the gas-phase reaction VPhCl3 → VCl3 + Ph / PBE0-D3(BJ) / d_reactant(V-C), leaving ligand 1.962 Å / overall Wiberg-Mayer bond order between the leaving ligand and the rest of the complex 0.94 / relaxed force constant of the cleaved bond, before cleavage 243 N/m / sum of Bader atomic charges over the leaving ligand in the reactant -0.24 e / bond snapping energy (electronic, unrelaxed fragments) 246 kJ mol⁻¹
gas-phase reaction V(nPr)4 → V(nPr)3 + nPr / PBE0-D3(BJ) / d_reactant(V-C), leaving ligand 2.011 Å / overall Wiberg-Mayer bond order between the leaving ligand and the rest of the complex 0.86 / relaxed force constant of the cleaved bond, before cleavage 190 N/m / sum of Bader atomic charges over the leaving ligand in the reactant -0.42 e / bond snapping energy (electronic, unrelaxed fragments) 264 kJ mol⁻¹